Mg<sub>2</sub>Pt<sub>3</sub>O<sub>8</sub> [R-3m], (0001) facet, 14.5 Å film by HSE06@PBE => ionization potential 8.0 eV
osmium diselenide (OsSe<sub>2</sub>), (001) surface slab, about 9 Å thick by PBEsol => ionization potential 4.8 eV